First-principles data

Compound; Space group; Functional; Result
CsKHfF6; P312; r²SCAN+D3(BJ); "average electronic part of the relative permittivity 1.878; direction-averaged n(0) 1.371; ne − no -0.019"
BeHg3TeS3; R3m; DD-r²SCANH; computed direct band gap 1.356 eV